Simulation summary

## NaGaS (C2/m)
r2SCAN results
calculated Eg^dir: 1.12 eV

## Th₂Se (P6₃/mmc)
PBE results
average volume per atom: 30.8 Å³/atom

## AgAsS₂ (C2/c)
r²SCAN, of the electrons alone, at long wavelengths results
optical anisotropy Δn: 1.360
optical index n: 3.640
measured: AgAsS2 (smithite, C2/c): refractive index = 3.27 (at 589 nm, uncertainty 0.09, strongly birefringent); AgAsS2 (trechmannite, R-3): size of the birefringence = 0.05 (at 589 nm)

## Pb₂BiVO₆ (Cmc2₁)
r2SCAN results
formation energy per atom: -1.81 eV per atom

## Na5CuO2Te (P4/mmm)
r2SCAN results
average volume per atom: 20.4 Å³/atom

## LaAgSn₂O₆ (Pmn2₁)
r2SCAN results
average volume per atom: 13.0 Å³/atom

## SnWO4 (C2/c)
r²SCAN+rVV10 results
calculated EP at the smallest direct gap: 2.05 eV

## Lu₄SeS₄ (I4/m)
r2SCAN results
volumetric mass density: 7.63 g/cm^3
energy relative to the most stable decomposition products: 13 meV/atom
cohesion energy: 5.72 eV per atom
Fermi-level density of states: 0.28 per eV per atom

## Pd₅AgP (P4/mmm)
r²SCAN, from the optical spectrum results
free-carrier plasma energy: 5.05 eV

## Ba₂AcN₂ (P-3m1)
r²SCAN+rVV10 results
calculated electronic band gap: 0.00 eV

## Ni2GaAl2Si (P-4m2)
r2SCAN results
solar absorptance of a flat surface: 29 %
plasmonic figure of merit −ε′/ε″ at 633 nm: 1.47
reflectivity at 633 nm: 67 %
visible light transmittance of a film 10 nm thick: 56 %

## Cu₃Cl₄ (I-42m)
r2SCAN results
largest atom-resolved magnetic moment: 0.25 μ_B
saturation magnetic polarisation Js: 0.08 T
unsigned degree of spin polarisation at EF: 84 %
E(lowest non-FM order) − E(FM): 4 meV per magnetic atom

## Tl₃ReO₅ (I4mm)
r2SCAN results
volumetric mass density: 8.90 g/cm^3
energy relative to the most stable decomposition products: -11 meV/atom
cohesion energy: 4.45 eV per atom

## Li₂FeInO₄ (Amm2)
r2SCAN results
formation energy per atom: -1.85 eV per atom

## Ba₂CaBr₆ (P-62m)
r²SCAN, of the electrons alone results
optical anisotropy Δn: 0.037
optical index n: 1.910

## Ca₂MgF₆ (P312)
r2SCAN results
formation energy per atom: -4.02 eV per atom

## tetragonal bismuth oxychloride (P4/nmm)
the Wannier-Mott model (on r²SCAN's masses and permittivity) results
Wannier exciton Bohr radius aX: 9.1 Å
excitonic binding energy EB from the Mott–Wannier model: 0.143 eV

## Hg₃SnF₆ (C2/m)
r²SCAN with independent particles and HSE06's gap, at long wavelengths results
zero-frequency birefringence at the independent-particle level: 0.671
independent-particle refractive index in the long-wavelength limit: 2.04

## (HF)₄(ClF) (Cm)
r²SCAN+D4 results
formation energy per atom: -1.38 eV per atom

## 2H-cuprous chromite
r²SCAN+U, averaged at 300 K results
mean hole effective mass mh*: 3.71 m_e

## Na₃InSiS₄ (P2₁)
r2SCAN results
average volume per atom: 24.6 Å³/atom

## Ca3P (Pnma)
r2SCAN results
spin polarization of the current (negative for minority spin): 86 %
smallest unscreened plasma frequency for any polarisation direction: 0.66 eV
intraband plasma frequency maximised over crystal directions: 1.37 eV
electron mean free path–resistivity product λρ_0: 108.4 10⁻¹⁶ Ω m²
resistivity–mean free path product along the most favorable axis: 66.4 10⁻¹⁶ Ω m²
ρλ along the worst axis: 238.6 10⁻¹⁶ Ω m²

## montroydite (mercuric oxide) (Pnma)
PBEsol results
static dielectric constant κ: 10.7
measured: static permittivity = 9.4 (298 K, yellow form, at 100 kHz)

## anti-CdI2-type dititanium oxide
r2SCAN results
volumetric mass density: 5.09 g/cm^3
energy relative to the most stable decomposition products: 6 meV/atom
Fermi-level density of states: 0.32 per eV per atom
measured: density = 5 g/cm³ (hexagonal, X-ray density)